Calculated properties

| Crystal | Space group | System | Theory | Remark | top zone-centre optical mode [cm⁻¹] |
|---|---|---|---|---|---|
| ZnSO$_4$ (zinc sulfate) | F$\bar{4}$3m | P = 4.5 GPa | DFT-PBEsol | without LO-TO splitting | 1193 |
| magnesium hafnium zirconium oxide Mg$_2$HfZrO$_6$ | P4/mmm | - | SevenNet-0 (machine-learned potential) | without LO-TO splitting | 842 |